r2SCAN+D3(BJ) gives the (110) surface of TaAu4 in I4/mmm (4.1 Å film) a surface energy of 1.77 J/m².
r²SCAN gives the (10-10) surface of La6GaSn2 in P-62m, hexagonal (7.1 Å film) a surface energy of 0.91 J/m².